Calculated properties

Calculations on SrLa2SnO6 in P2_1/c with HSE06 yield a computed E_g (direct) of 3.456 eV.

Calculations on In4BiSb3 in P-43m with PBEsol yield an InSb–InBi mixing energy (F-43m endmembers as reference) of 3.712 meV per atom.

With HISS, we obtain for the (110) surface of NaCdAs in F-43m (9.2 Å film) an electron affinity (EA) of 3.00 eV.

With r2SCAN+SOC, we obtain for the (100) surface of Sr2GaSbP in P21/m (13.9 Å film) (remark: doubtful: it includes the strain energy of another functional's geometry) a surface formation energy of 0.35 J m-2.

Calculations on a vanadium-for-Mo substitution in gamma-MoC in P-6m2 (site fraction 1/18) with PBEsol yield an energy of substitution of 0.11 eV.

With HSE06, we obtain for ZrNbAlC in P-3m1 a DOS within ~0.4 eV of E_F of 0.288 states/eV per atom.

Calculations on Zr5Sn3N in P6_3/mcm with HISS yield a DOS within ~0.4 eV of E_F of 0.390 states/eV per atom.

Calculations on the (010) face of ordered Ga0.8Al0.2P0.6Sb0.4 in Cm (6.1-Å-thick slab) with HSE06 yield an electron affinity (EA) of 4.69 eV.

With r2SCAN, we obtain for the (100) face of ZrRuPdGa in I-4m2 (6.3-Å-thick slab) a work function of 4.08 eV.

With PBEsol, we obtain for Hf5ZrV2N8 in P4mm an a-axis lattice constant of 3.137 Å and a lattice constant c of 17.66 Å.

Calculations on Tl2SeSO4F2 in Pm with PBEsol (remark: doubtful) yield an electron effective mass m* of 0.99 m0.

With r2SCAN+SOC, we obtain for the (110) face of HfTa3Si2 in Fmm2 (6.6-Å-thick slab) a computed band gap E_g of 0.00 eV.

With HSE06, we obtain for the (100) face of CuSnBiTe3 in P2_1/m (9.0-Å-thick slab) a computed band gap E_g of 0.00 eV.

Calculations on Ba2CuZn3Sn4 in C222 with r2SCAN yield a DOS within ~0.4 eV of E_F of 0.311 states/eV per atom.

Calculations on Pb3SSeTe in C2/m with PBEsol yield a cell volume per atom of 29.0 A^3/atom.

Calculations on ordered ZnSe0.5S0.25Te0.25 in I-42m with PBEsol yield a formation energy per atom of -0.62 eV atom⁻¹.